- CdZrF6 (Fm-3m), (001) surface, 16.9 Å film: DFT-r2SCAN surface energy σ 0.3 J/m2
- In₂AlSb₃(100) slab (Pmmn), film thickness 5.0 Å: DFT (LDA) (remark: doubtful: it includes the strain energy of another functional's geometry) surface energy σ 0.4 J/m2
- BaVAsO₆(112̄0) slab (P312), film thickness 7.5 Å: DFT-PBEsol surface energy σ 0.5 J/m2
- PdAgS₄(010) slab (P2/c), film thickness 11.6 Å: DFT-r2SCAN surface energy σ 0.2 J/m2
- Ag₄ZnIn₂(100) slab (C2/m), film thickness 11.9 Å: SG4 surface energy σ 0.8 J/m2
- BPSe₄(100) slab (I4̄), film thickness 11.2 Å: optB86b-vdW (remark: doubtful: it includes the strain energy of another functional's geometry) surface energy σ 0.4 J/m2
- Ru₂PtCuAl₂(100) slab (Cmmm), film thickness 8.3 Å: r2SCAN+D3(BJ)-ATM+SOC surface energy σ 2.5 J/m2
- Sc₅PtIn₄(110) slab (P4/mmm), film thickness 9.2 Å: DFT-r2SCAN surface energy σ 1.0 J/m2
- HfTiCu(110) slab (P4/mmm), film thickness 8.6 Å: PET-MAD-S 1.6 (machine-learned potential) surface energy σ 2.1 J/m2
- YCuSb2 (P4/nmm), (100) surface, 6.4 Å film: DFT-PBEsol surface energy σ 1.0 J/m2
- MgZrPdAg (F-43m), (110) surface, 13.9 Å film: DFT (LDA) (remark: doubtful: it includes the strain energy of another functional's geometry) surface energy σ 1.5 J/m2
- NaO₂Cl(100) slab (C2/c), film thickness 11.6 Å: DFT (LDA) (remark: doubtful: it includes the strain energy of another functional's geometry) surface energy σ 0.3 J/m2